Simulation summary

CaPbSSe (#160)
functional: MN12-SX
theoretical band gap: 2.45 eV

TaTiNb4Si4 (#83)
functional: SevenNet-0 (machine-learned potential)
volume: 15.9 Å³ per atom

YAgTe2 (P-3m1)
functional: WC
hole mass (harmonic mean over directions): 0.218 m_e

Hg4SSe2Te (#25)
functional: DFT (r2SCAN)
formation energy: -0.22 eV per atom

ZrPt2SSe5 (P3m1)
functional: GFN1-xTB (tight binding)
remark: doubtful: it relaxed to a cell whose proportions differ from the given one's by over 8%; without LO-TO splitting
highest zone-center phonon frequency: 263 cm⁻¹

Al2BAs3 (#119), under an applied pressure of 8 GPa
functional: PBEsol on HSE06 bands + SOC
electron mobility at 300 K (mean over directions): 515.4 cm²/(V s)
electron mobility at 300 K (in the basal plane): 601.3 cm²/(V s)
electron mobility at 300 K (along c): 343.5 cm²/(V s)
hole mobility at 300 K (mean over directions): 803.2 cm²/(V s)
hole mobility at 300 K (in the basal plane): 846.2 cm²/(V s)
hole mobility at 300 K (along c): 717.1 cm²/(V s)

AuNi2Sn (P4/mmm)
functional: DFT (LDA)
theoretical band gap: 0.00 eV

AsOF (#4)
functional: HSE06+D3(BJ)
remark: without LO-TO splitting
highest zone-center phonon frequency: 830 cm⁻¹

Hf2TiS2Se4 (#156), -4.5% biaxial (0001) strain at constant perpendicular cell length
functional: r2SCAN+D3(BJ)
density of states within about 0.2 eV of the Fermi level: 0.153 states/eV per atom
energy relative to the unstrained cell: 49.55 meV/atom
mean in-plane stress, positive in tension: -8.289 GPa

Ir2CoNiCu2Al6 (#107)
functional: AM05
theoretical band gap: 0.00 eV

Ga3Al2P2Sb3 (#160)
functional: DFT (PBEsol)
remark: doubtful: the gap is so narrow that the bands may be inverted
mean electron effective mass: 0.13 electron masses

CsRb3Se2 (#115)
functional: r2SCAN-L
hole mass (harmonic mean over directions): 2.377 m_e